Calculated properties

compound; symmetry; functional; bulk modulus [GPa]
ordered AlTe0.5Se0.5; R3m; PBE+D3(BJ); 28
ordered Mg0.5Zn0.5Te; R3m; PET-OMAD-S (machine-learned potential); 40